compound	space group	system	functional	remark	Fermi-contact hyperfine coupling a for silicon-29 [MHz]	anisotropic ²⁹Si hyperfine constant b (A∥ = a + 2b) [MHz]
diamond cubic silicon	Fd-3m	interstitial Fe next to an In substitutional, charge +1, spin 2, about Cs symmetry, nucleus: Si with 3 Si at 2.34 to 2.38 Å, 1 Fe at 2.41 Å and 1 In at 2.65 Å, 2.41 Å from the atom with the most spin, mean of 2 alike	PBEsol on HSE06 geometries	another electronic state than HSE06's; not a gapped ground state in this method; the isotropic part lacks core polarization	-0.94	-3.10